Computed values

| Crystal | Space group | Method | Result |
|---|---|---|---|
| Th₂N₂Te₃ | Immm, #71 | r2SCAN+rVV10 | volume 25.7 Å³ per atom |
| HSi₂O₃Cl | R3, #146 | optB86b-vdW | exfoliation energy 12.0 meV/Å² |